Computed values

1. atomic P adsorbed on Ru/Si-terminated CsCl-type RuSi(110): r2SCAN+rVV10//rev-vdW-DF2 (remark: the same calculation in rev-vdW-DF2 missed its lab check) ΔE_f [PH3(g)/H2(g) reference] -0.80 eV
2. α-cristobalite SiO2(101) functionalized with 4.9 NH2 groups per square nanometer, reaction NH2* + aniline → NHPh* + NH3 (surface group's replacement), slab area 1.63 nm² per cell: HSE06-D3(BJ)//r2SCAN+rVV10 (remark: not checked against measurements; the surface is metastable, as it has a lower form) ΔE_ads of the pre-reaction complex (negative when bound) -0.78 eV, reaction energy from separated reactants to separated products -0.32 eV, net energy change for adsorption plus surface reaction, starting from separated reactants and excluding product desorption -0.76 eV, energy change on desorption of the product molecule (adsorbed → gas) 0.44 eV
3. unpassivated silicon (100) in the p(2×2) tilted-dimer structure, C atom (in CH3S; bonded to 3 H and S) of reacted MeSH (split into CH3S (on Si) and H (on Si)), coverage = 0.85/nm2: PBEsol ΔSCF on r2SCAN+rVV10 geometries (remark: its lab check passed, but had no case like this; other products may be lower) C 1s binding energy (referenced to the vacuum level of the adsorbate-free surface, calibrated to one measured line) 289.98 eV
4. one Hf atom filling a single Mo vacancy 0.6 Å beneath the Si-terminated (110) facet of Mo3Si: rev-vdW-DF2 (remark: this method missed its lab check on pure metals) energy to replace one molybdenum atom with hafnium using the elemental solids as reservoirs -1.12 eV, E_segr from a like site at 4.1 Å depth to this site (negative if exothermic) -0.97 eV
5. β-Si3N4 [P63/m], C on Si's site next to P on Si's site, charge 0, spin 1/2, about C1 symmetry, nucleus: Si with 4 N at 1.75 to 1.78 Å, 2.99 Å from the atom with the most spin: PBEsol on HSE06 geometries (remark: the isotropic part lacks core polarization) Fermi-contact hyperfine coupling a for silicon-29 -78.1 MHz, axial component b of the ²⁹Si hyperfine tensor (A∥ = a + 2b) -4.08 MHz
6. gas-phase DEA channel SiH(CH=CH2) + e⁻ → SiH⁻ + C2H3: B2GP-PLYP-D3(BJ)//ωB97X-D3(BJ) (remark: not checked against measurements) 0 K thermochemical threshold energy 2.45 eV
7. wurtzite AlN with Be on 12.5% of the cation sites and Ge on 12.5% of the cation sites, stress-free, one quasi-random Al36Be6Ge6N48 cell: DFT-PBEsol (remark: the same calculation in r2SCAN+rVV10 missed its lab check) thickness coupling coefficient kt² 5.4 %
8. wurtzite GaN [P63mc], interstitial Cu, charge +1, no free-carrier scattering, 1e20 defects/cm³: PBEsol (partly with r2SCAN force constants) + T-matrix and Boltzmann transport (remark: the same calculation in r2SCAN missed its lab check on dopants that give free carriers; the defect's scattering is probably a little low) average phonon-defect relaxation rate 1/τ at 1 THz, force-constant change only 0.033 ns⁻¹, average phonon-defect relaxation rate 1/τ at 1.5 THz, force-constant change only 0.21 ns⁻¹, average phonon-defect relaxation rate 1/τ at 2 THz, force-constant change only 0.88 ns⁻¹, average phonon-defect relaxation rate 1/τ at 3 THz, force-constant change only 8.7 ns⁻¹, average phonon-defect relaxation rate 1/τ at 4 THz, force-constant change only 70 ns⁻¹, average phonon-defect relaxation rate 1/τ at 6 THz, force-constant change only 92 ns⁻¹
9. W(NtBu)2(NMe2)2 adsorbed on bare Mo(110), 0.65 intact molecules per nm²: r2SCAN+rVV10 (remark: partly dissociated, with a bond stretched by over 18%; at best metastable, as a reacted form is lower in r2SCAN+rVV10) shortest adsorbate–surface W–Mo distance 2.67 Å, shortest adsorbate–surface N–Mo distance 1.99 Å, largest change in W–N bond distance upon adsorption 0.505 Å, largest change in C–N bond distance upon adsorption 0.041 Å, largest change in C–H bond distance upon adsorption 0.021 Å
10. wurtzite GaN:O with 12.5% anion-site substitution and 4.17% of cation sites vacant for charge compensation, Ga46N42O6 supercell, cell relaxed to zero stress, no domain walls: DFT (LDA) (remark: the same calculation in r2SCAN+rVV10 missed its lab check) 33 component of the piezoelectric strain tensor d 3.1 pm/V, 31 component of the piezoelectric strain tensor d -1.7 pm/V, 15 component of the piezoelectric strain tensor d -3.8 pm/V, d33,f of a substrate-clamped film along the c axis 2.25 pm/V
11. F/W2N(001) (single adatom, clean surface, tetragonal β-Mo2N structure type): rev-vdW-DF2 (remark: not checked against measurements; the surface is metastable, as it has a lower form) adsorption energy relative to the free atom (negative = bound) -5.650 eV
12. monoclinic HfO2 [P21/c], C on O's site next to interstitial H, charge +1, at a 3-fold site of O, C1 symmetry, atom: the defect's H, with 1 C and 1 Hf as neighbours: DFT-r2SCAN maximum eigenvalue of the atom's 3×3 on-site Hessian block (all other atoms frozen) 34.1 eV/Å², intermediate principal value of the onsite force-constant tensor Φ_ii (all other atoms clamped) 6.35 eV/Å², self-force constant along the softest principal axis with the rest of the lattice frozen 1.78 eV/Å², decrease in harmonic zero-point energy on replacing hydrogen with deuterium 89 meV
13. gas-phase reaction RhCp(CO)2 → Rh(CO)2 + Cp: a collision-limit estimate on ωB97M(2)//PBE0-D3(BJ) (remark: not checked against measurements; far from the other functionals) upper-limit estimate of log10(k_∞ / s⁻¹) at T = 200 °C -25.0, upper-limit estimate of log10(k_∞ / s⁻¹) at T = 300 °C -17.1, upper-limit estimate of log10(k_∞ / s⁻¹) at T = 400 °C -11.5
14. atomic H on the Si-terminated C54-TiSi2(111) surface, axes a < b < c, 1.5 H atoms/nm², most stable site: RPBE on rescaled rev-vdW-DF2 geometries (remark: the same calculation in rev-vdW-DF2 missed its lab check on pure metals; the clean surface is partly reconstructed) adsorption energy of H relative to ½ H2(g) (negative = exothermic) -0.15 eV
15. proton bound to O at the 180° domain wall on (100) in tetragonal PbTiO3, epitaxially strained to SrTiO3 (a and b fixed), charge state q = +1, defect at fractional coordinates (0, 0.5, 0.5) of the non-polar parent cell, one defect per 65 Å² of wall, planar wall motion: r2SCAN on r2SCAN+rVV10 geometries (remark: not checked against measurements; uncorrected for its images' field, which can attract the wall) easier-direction activation barrier for a domain-wall step across the defect 0.276 eV, activation energy for the domain wall to step through the defect (harder direction) 0.438 eV, overall activation energy for the domain wall to cross the defect, easier direction 0.538 eV, highest overall energy barrier for domain-wall motion past the defect in the harder direction 0.538 eV
16. GeH(NH2)2⁺ + NH2⁻ channel in the electron-impact ion-pair dissociation of gas-phase GeH(NH2)3: ωB97M-V//ωB97X-D3(BJ) (remark: not checked against measurements) 0 K thermochemical threshold energy 9.27 eV
17. parallel-oriented WSe2 bilayer during a lateral shift of its top layer from AbA BcB to AbA CaC stacking, -1% equibiaxial strain, bottom-up stacking notation, uppercase anions: optB86b-vdW (remark: not checked against measurements; sensitive to the choice of valence shells) interlayer binding energy 24.77 meV Å⁻², energy barrier for interlayer sliding 15.10 meV per unit cell, activation energy per unit area for layer sliding 1.637 meV Å⁻², maximum shear stress along the interlayer sliding path 440 MPa
18. amorphous Al2O3 with 7.2 OH per nm², reaction HCOOH → O2CH* + H* (by O-H scission), 1.11 nm² cell, gas at 10 Pa: transition-state theory on HSE06-D3(BJ)//r2SCAN+rVV10 (remark: r2SCAN+rVV10 missed its lab check on sticking probabilities; includes a surface proton's move; one patch of a glass that a learned potential made; the slab has a lower form; with estimated vibrations) log10(k/s⁻¹) from the adsorbed state at 250 °C 9.9
19. amorphous InGaZnO4 of low density (4.75 g/cm³), O atom (bonded to 1 In and 2 Ga; 2.76 Å from the defect) at interstitial H (charge -1; as a hydroxyl; nearest metals Zn at 2.6 Å, Zn at 2.6 Å, In at 2.7 Å, Ga at 2.8 Å and Ga at 3.1 Å): DFT-r2SCAN (remark: not checked against measurements; a learned potential made the glass; metals trap two of the electrons, and in HSE06 such forms are almost never as stable as charge +1; without the cell's charged background, about 0.2 eV higher per unit of positive charge; with the core hole its sign may differ) initial-state chemical shift of the O 1s binding energy from its mean in the defect-free film 0.47 eV, defect-induced initial-state shift in the O 1s binding energy of the same atom -0.07 eV
20. F on O's site in a stack of amorphous SiO2 between Mo(110) electrodes with 1.8 more O per nm², 4.6 Å from the electrode's outer plane at interface 1, in the amorphous SiO2, at a site bonded to 2 Si, 8.9×10¹³ per cm²: DFT-HSE06 (remark: one site in one model; includes another atom's leaving its site; includes a wider rearrangement of the stack; not checked against measurements) E_form (E_F = electrode Fermi level, μ referenced to molecular F2 and O2) 0.29 eV
21. amorphous In-Ga-Zn oxide (In:Ga:Zn = 10:1:1), In atom (bonded to 7 O; to 6 O without the defect; 3.34 Å from the defect) at interstitial H (charge -1; as a hydroxyl; nearest metals In at 2.6 Å, In at 2.7 Å, In at 2.7 Å, In at 2.8 Å and In at 2.9 Å): DFT-r2SCAN (remark: such values missed their lab check, which had only other elements; a learned potential made the glass; it may ionize in a larger cell; metals trap two of the electrons, and in HSE06 such forms are almost never as stable as charge +1) ¹¹⁵In quadrupolar coupling constant C_Q 136 MHz, quadrupole asymmetry parameter η 0.62
22. one carbon atom introduced into the amorphous W2N structure, in one cell, at the highest saddle of the easiest endless path, with nearby atoms W 1.97, W 2.05, W 2.13, W 2.13, W 2.13 Å away, without zero-point energy: PBEsol on rescaled r2SCAN geometries (remark: not checked against measurements; for H in metallic glasses such barriers are mostly above the measured ones; a learned potential made the glass) activation energy of permeation (per atom, from diamond) 2.14 eV, E_a,diff 2.52 eV
23. AlCl_ads on iridium (111): optB88-vdW//rev-vdW-DF2 (remark: the same calculation in rev-vdW-DF2 missed its lab check on binding energies) harmonic Gibbs free energy of adsorption at 10 Pa and 200 °C -2.32 eV, harmonic Gibbs free energy of adsorption at 10 Pa and 300 °C -2.09 eV, harmonic Gibbs free energy of adsorption at 10 Pa and 400 °C -1.86 eV
24. bare Cu(111), reaction Ru(EtCp)2 → C14H17Ru* + H* (by C-H scission; Ru(EtCp)2 = bis(ethylcyclopentadienyl)ruthenium) at a full inhibitor layer of 2,2,6,6-tetramethyl-3,5-heptanedione (enol) (bound by Hthd → C11H19O2* + ½ H2; 1.3 per nm²), 1.48 nm² cell, gas at 10 Pa: transition-state theory on r2SCAN+rVV10 (remark: not checked against measurements; the inhibitors move aside, over an unknown barrier; with estimated vibrations) Arrhenius activation energy E_a with the adsorbed state as initial state, T = 250 °C 1.25 eV, log10 of the forward prefactor in s⁻¹ at 250 °C, with the adsorbed state as the initial state 13.9, log10(k/s⁻¹) from the adsorbed state at 250 °C 1.9, log10 of the rate constant of the reverse reaction in s⁻¹ at 250 °C 5.0, base-10 logarithm of the reactive sticking coefficient, 250 °C -10.2